Cd$_3$Hg$_3$Se$_2$Te$_4$ [No. 1] was studied in DFT-r2SCAN, where its computed gap between filled and empty levels equals 0.021 eV.